Calculated properties

## amorphous HfO2/amorphous In2O3 heterostructure, added F atom (bonded to 2 Hf at 2.11 Å with an angle of 139°; 5.5 Å into the amorphous HfO2 from the interface) at an O vacancy with added F (charge +1; 5.5 Å into the amorphous HfO2 from the interface) in a stack
PBEsol ΔSCF on HSE06 geometries results
remark: atoms' shifts narrowly missed their lab check; one small model of the interface
XPS binding energy of F 1s from the valence-band edge of amorphous In2O3, with single-line calibration to experiment: 684.22 eV

## interstitial O near the orthorhombic Hf0.5Zr0.5O2(100)/amorphous SiO2 interface, within amorphous SiO2, 1.0 Å off interface 2, attached to 1 O in charge state q = +2, to 1 Hf and 1 Si in charge state q = -2
DFT-HSE06 results
remark: one site in one model
total spin magnetisation in charge state +1: 1 μ_B
nearest-neighbour distance of the O atom (O–O), q = +1: 1.286 Å
IAO charge on the oxygen atom (q = +1): -0.21 e
max. Hirshfeld spin per atom (O, q = +1): 0.51 μ_B

## clean copper (110) surface, reaction CoCp(CO)2 → Co(C5H5)(CO)* + CO* (dissociative adsorption), slab model with a 1.08 nm² lateral cell
r2SCAN+rVV10 results
remark: a structure isn't fully relaxed
q_Bader of the reacting Cu atom at the TS: 0.15 e
q_Bader of the reacting Co atom at the TS: 0.58 e
q_Bader of the reacting C atom at the TS: 0.76 e

## Al2O3 layer on the 4H-SiC(0001) surface, O atom (bonded to 1 H at 0.96 Å and 2 Al at 1.82 to 1.98 Å; bonded to the added H; 3.2 Å into the amorphous Al2O3 from the interface at the Si face (0001) of 4H-SiC) at interstitial H (charge +1; 4.0 Å into the amorphous Al2O3 from the interface at the Si face (0001) of 4H-SiC) in a stack
HSE06 ΔSCF results
remark: atoms' shifts narrowly missed their lab check; one small model of the interface
O 1s binding energy shift relative to the average inside the defect-free amorphous Al2O3: 2.21 eV

## an O vacancy with added Cl near the interface of SiO2 on Si(001) (model 2), 0.8 Å into the Si from interface 1
DFT-r2SCAN results
remark: one site in one model; the passivant doesn't stay bonded at the defect; the same calculation in HSE06 missed its lab check
ε(+1/-1) − E_VBM, Si: 0.42 eV

## free-standing TiO2(110) thin film (rutile, P42/mnm, 6 cation layers), p(2×1), clean surfaces, 1 Zn on Ti sites plus 1 O vacancy per 38 Å², dopants one cation layer below the surface
one-shot HSE06 on r2SCAN+rVV10 orbitals and geometries results
remark: not checked against measurements; the k-mesh can miss a band edge
ionization energy of the surface near the dopants: 8.72 eV
ionization energy (IE) on the side opposite the dopants: 8.25 eV

## AlI3(a) → AlI2(a) + I(a) on Al-terminated Al3Ti(110) predosed to a coverage of 15.0 F atoms/nm², slab area 1.4 × 10⁻¹⁴ cm² per cell
RPBE//rev-vdW-DF2 results
remark: the surface itself rearranges; it may split as it lands; the layer has a lower arrangement that the search missed; the layer rearranges into a higher form than its reference, and a lower one may exist; may include a further rebuilding of the surface; only an estimate, as no saddle converged
activation energy from the adsorbed reactant: 1.90 eV

## beta-silicon nitride, vanadium-for-Si substitution, charge state -2, total spin 3/2, point group approx. Cs
DFT-HSE06 results
total net spin on nitrogen atoms: 0.31 electrons
total net spin on silicon atoms: 0.19 electrons
total net spin on vanadium atoms: 2.50 electrons

## reaction Al(CH3)3* → Al(CH3)2* + CH3* on Al-terminated θ-CuAl2(001) precovered with 2.2 Me-amd per nm², 1.83 nm² cell, Me-amd: N,N'-dimethylacetamidinate
harmonic transition-state theory on optB88-vdW//rev-vdW-DF2 results
remark: the same calculation in rev-vdW-DF2 missed its lab check on clean surfaces' barriers; the layer has a lower arrangement that the search missed
log₁₀ of the forward rate constant kf (s⁻¹) at 200 °C: 6.4
log₁₀ of the forward rate constant kf (s⁻¹) at 300 °C: 7.2
log₁₀ of the forward rate constant kf (s⁻¹) at 400 °C: 7.8
log10 of the site-normalized backward rate constant in s⁻¹ at unit coverages, 300 °C: 4.7
log10(reaction probability per collision from the gas) at 300 °C, site blocking by the layer ignored: -0.1

## gas-phase ligand-exchange reaction HfH2I2 + BH3 → HfH3I + BH2I
collision-limit rate theory on PW6B95-D3(BJ)//ωB97X-D3(BJ) results
remark: not checked against measurements; no saddle was found, and the real rate may be far lower; one step's saddle wasn't found in DFT; the pair may be trapped as a complex
log10 of an upper bound on the high-pressure-limit rate coefficient in cm³ molecule⁻¹ s⁻¹ at 100 °C: -26.9
log10 of an upper bound on the high-pressure-limit rate coefficient in cm³ molecule⁻¹ s⁻¹ at 200 °C: -23.0
log10 of an upper bound on the high-pressure-limit rate coefficient in cm³ molecule⁻¹ s⁻¹ at 300 °C: -20.5
log10 of an upper bound on the high-pressure-limit rate coefficient in cm³ molecule⁻¹ s⁻¹ at 400 °C: -18.6

## Si2H6* → SiH3SiH2* + H* on Mo(110) precovered with 3.6 Br/nm², slab area 1.12 × 10⁻¹⁴ cm² per cell
harmonic transition-state theory on r2SCAN+rVV10//rev-vdW-DF2 results
remark: the same calculation in rev-vdW-DF2 missed its lab check on clean surfaces' barriers; may be too fast, as any rise to the separated fragments isn't counted; a reactant or product has no intact minimum; further bonds break past the saddle
log10(reaction probability per collision from the gas) at 300 °C, site blocking by the layer ignored: 0.0

## gas-phase protolysis Ti(CH3)(NH2)Cp2 + NH3 → Ti(NH2)2Cp2 + CH4
ωB97X-D3(BJ) results
Ti–N internuclear separation for the new bond in the first-listed product: 1.96 Å
Mayer bond order of the new Ti-N bond in the first product: 1.12
Hirshfeld partial charge on the Ti atom of the first product: 0.38 e
d(H–C) of the new bond in the second product: 1.10 Å
Mayer bond index for the H-C bond formed in the second product: 1.00

## the aqueous cleavage of the Si-O bond of Si(OH)2-O in the ring Si(OH)2O(SiH2O)4 (a cluster model of SiO2) by H2PO4⁻, 3 further explicit waters, etchant at 1 mol/L, associative path
ωB97M-V/C-PCM//B3LYP-D4 results
remark: this method missed its lab check; the change with temperature is unreliable
log10 of the per-bond transition state theory rate in s⁻¹ at 80 °C in 1 M etchant: 4.1
log10 of the per-bond transition state theory rate in s⁻¹ at 160 °C in 1 M etchant: 3.7

## (10-10) facet of LaCl3, reaction La* + 3 Cl* + C2H6(g) → La vacancy + LaCl2(C2H5)(g) + HCl(g) at a top La atom (originally bonded to 8 Cl), periodic surface cell, 1.96 nm² in area
ωB97M-V//r2SCAN+rVV10 results
remark: r2SCAN+rVV10 missed its lab check on which materials etch
total reaction energy per atom removed: 8.05 eV

## trinickel aluminide [#221], randomly located nickel vacancy defects (V_Ni), 8% of Ni sites or 5.8 defects per 100 total sites, initial magnetic moments parallel
LDA on PBEsol geometries results
remark: any ferromagnetism of this host is weak, and may not be real
density of states at the Fermi level: 1.2 states/(eV atom)

## 4H-SiC [P63mc], As on Si's site next to a vacancy of Si, on the hexagonal site of Si and the quasi-cubic site of Si, net spin 3 μB at charge 0 and 2 μB at charge -1, in a metastable form at charge -1
DFT-HSE06 results
remark: the same atoms are lower as another defect; the spin is unsure; such barriers missed their lab check, and real ones can be far lower
ΔEb for electron capture, q = 0 (classical, from potential energy curves along the configuration coordinate): 1.49 eV
Marcus-theory energy barrier to electron capture, initial charge 0: 0.76 eV
classical hole trapping barrier from configuration-coordinate potential energy curves, defect charge -1 before capture: 2.21 eV
Eb (Marcus), hole capture, q = -1: 2.20 eV

## 2H-MoSe2 [P63/mmc], Pd on Mo's site
DD-RSH-CAM results
dNN(Pd–Se) at q = -2: 2.40 Å
Pd displacement from the ideal lattice site, charge state -2: 0.63 Å

## zinc blende GaN with Be on 8.33% of the cation sites and Si on 8.33% of the cation sites, stress-free, one quasi-random Ga40Be4Si4N48 cell
DFT (LDA) results
remark: not checked against measurements
total energy relative to the wurtzite structure: -12.0 meV per formula unit

## first intermediate in the aqueous cleavage of the Si-O bond of SiF3-OGa(OH)2(H2O) (a cluster model of a silicate of Ga) by HF with H3O⁺, 3 further explicit waters, etchant at 1 mol/L, its parts already together, associative path; at this point: adduct
B3LYP-D4/C-PCM results
Si–O distance to the leaving group: 1.609 Å

## a shorted capacitor of polar (Pca21) Hf0.5Zr0.5O2 (001) between Ti-ended TiN(111) electrodes, 8 cation planes thick, ordered alloy, rock-salt TiN strained to fit the film, abrupt single-domain model, polarization counted from cubic fluorite, with Zr in place of all the outermost cations at its top interface, polarized away from the top interface, at the interface that the polarization points toward
r2SCAN+rVV10 results
remark: not checked against measurements; the film became distorted at an interface; the film reconstructed here
area-normalised count of contacts from film zirconium to electrode titanium: 12.6 per nm²
smallest interatomic separation between film-side Zr and electrode-side Ti: 2.87 Å
average Zr(film)–Ti(electrode) bond length: 3.30 Å

## tetragonal (P42/nmc) Hf0.5Zr0.5O2 with Sr on 6.25% of the cation sites and Nb on 12.5% of the cation sites, stress-free, one quasi-random Hf13Zr13Nb4Sr2O64 cell
r2SCAN+rVV10 results
remark: the tetragonal cell is distorted, and is tetragonal only on average
effective coordination number of niobium: 5.3
average first-shell bond length of Nb: 1.965 Å
effective coordination number of hafnium: 6.3
average first-shell bond length of Hf: 2.123 Å
effective coordination number of zirconium: 6.1
average first-shell bond length of Zr: 2.132 Å

## gaseous SnMe(OMe)2, name: dimethoxo(methyl)tin
binary-encounter-Bethe (BEB) theory on G0W0 levels//ωB97X-D3(BJ) results
remark: not checked against measurements
electron energy E_max at peak ionization cross section: 74 eV

## MoF(ads) → Mo(ads) + F(ads) on Mo3Si(110) (Si termination) with 14.8 Si nm⁻² preadsorbed, slab area 1.35 × 10⁻¹⁴ cm² per cell
harmonic transition-state theory on rev-vdW-DF2 results
remark: this method missed its lab check on clean surfaces' barriers; the surface itself rearranges; the layer rearranges into a higher form than its reference, and a lower one may exist; an adsorbed state may be short-lived; the layer has a lower arrangement that the search missed; the barrier may be too high, as the path starts above the reactants' lowest state; the saddle has no imaginary mode on a rigid slab; a lower path, on which other bonds change too, may exist
log10 of the site-normalized backward rate constant in s⁻¹ at unit coverages, 300 °C: 6.3

## N2O* → NO* + N* on Rh(111) precovered with 9.9 O/nm², slab area 1.01 × 10⁻¹⁴ cm² per cell
optB88-vdW//rev-vdW-DF2 results
remark: the same calculation in rev-vdW-DF2 missed its lab check on clean surfaces' barriers; the barrier may be far too high, as the path may not begin at the reactant's lowest pose; the layer rearranges into a higher form than its reference, and a lower one may exist; the search may have missed a lower arrangement of the layer; the saddle is mainly another motion than the bond's breaking; it binds differently on the clean surface
transition-state destabilization relative to the clean surface, both energies referenced to the gas (positive = less stable): 1.61 eV